bare m-HfO2(-111) surface, surface Hf atom (bonded to 6 O, and to F of the adsorbate; 0.9 Å below the adsorbate-free surface's top heavy atom; one of 3 alike) beside reacted SF4 (split into F3S (on Hf and O) and F (on Hf)), adsorption density 0.76 nm⁻² / r2SCAN ΔSCF on r2SCAN+rVV10 geometries (remark: its lab check passed, but had no case like this; its calibration, in a metal, may not carry over; other products may be lower; less sure for a transition metal in a compound) / binding energy Eb of the hafnium 4f7/2 level with respect to the vacuum level of the surface without adsorbates (calibrated to one measured line) 21.69 eV